First-principles data

Formula & Space group & Method & Workfunction [eV] \\
\hline
(3 3 1) intermetallic LuAg$_{2}$Cd surface & Fm$\bar{3}$m & DFT (r2SCAN) & 3.90 \\
(10$\bar{1}$0) intermetallic CaPd$_{2}$Cu$_{3}$ surface & P6/mmm & DFT (r2SCAN) & 2.96 \\